First-principles data

Formula	Space group	Case	Theory	Remark	Result
AuSn4Sb2	C2/m, No. 12	-	vdW-DF	-	density of states within about 0.2 eV of the Fermi level 0.393 states/eV per atom
VNbCSn	P-3m1, No. 164	Mo_V, 1 in 8	r2SCAN+rVV10	-	density of states within about 0.4 eV of the Fermi level 0.600 states/eV per atom
Cd6ZnHgS6Te2	P1, No. 1	-	Stillinger-Weber (force field)	-	volume 26 Å³ per atom
Y6In2C	Fm-3m, No. 225	-	MACE-MPA-0 (machine-learned potential)	-	shear modulus (Hill average) 37.97 GPa; Young's modulus (Hill average) 90.81 GPa; elastic constant C11 85.58 GPa; elastic constant C12 31.81 GPa; elastic constant C44 47.86 GPa; Poisson's ratio (Hill average) 0.196
Ti3Zn3N	Fd-3m, No. 227	Mg_Zn (6-fold site), 1 in 12	HSE12s	-	density of states within about 0.4 eV of the Fermi level 0.527 states/eV per atom
Ir4YBiO12	C2/m	-	PBEsol	doubtful	transverse speed of sound in a polycrystal 2.391 km/s; elastic Debye temperature 345.2 K
ZrW2MoSe7S	Pm, No. 6	-	rev-vdW-DF2	-	volume 21 Å³ per atom
CdZnS2	-	thin film exposing the (110) face, about 10 Å thick ({21-30} on the underlying hexagonal axes), with O for the outermost S	HISS	-	computed band gap 3.5 eV
NbFeNi2	I4/mmm, No. 139	-	PBEsol	-	elastic constant C12 188.4 GPa; elastic constant C13 179.8 GPa; elastic constant C33 338.1 GPa; elastic constant C44 135.2 GPa; largest spin moment on one atom 1.699 μB; Poisson's ratio (Hill average) 0.309
TiAuCu2	Fm-3m, No. 225	-	r²SCAN	-	volume 14 Å³ per atom
Zr2Nb2Pd	I4/mmm, No. 139	neutral V_Pd, 25-atom cell, from the pure elements	rSCAN	doubtful: it includes the strain energy of another functional's geometry	formation energy 2.5 eV
Ca2Ir4CuGe3	C222, No. 21	Al_Ge (4-fold site), 1 in 9	r²SCAN	-	substitution energy -0.4 eV